Calculated properties

| formula | symmetry | case | functional | remark | result | measured |
|---|---|---|---|---|---|---|
| sinoite (disilicon dinitride oxide) | - | (001)-plane biaxial strain: -4.5%, cell clamped out of plane | r²SCAN | - | calculated minimum direct band gap 6.502 eV | - |
| HgMgS2 | P3m1, no. 156 | - | MACE-MPA-0 (machine-learned potential) | - | atomic volume 25.1 A^3/atom | - |
| GeSiN2O | Cc, no. 9 | uniaxially strained by +2% along [010] | PBEsol | doubtful | hole effective mass (harmonic mean over directions) 4.532 m₀ | - |
| delta′-NbN | P63/mmc | - | PET-MAD-S 1.6 (machine-learned potential) | - | formation energy from the elements -1.15 eV atom⁻¹ | NbN (hexagonal): formation enthalpy -56.8 kcal/mol |